First-principles data

| formula | symmetry | case | method | electronic DOS in a window of about ±0.2 eV centered on the Fermi energy [states/eV per atom] |
|---|---|---|---|---|
| Mg3Y3AuCu2 | P-62m | (10-10) surface, 6.4 Å film | DFT-r2SCAN | 0.959 |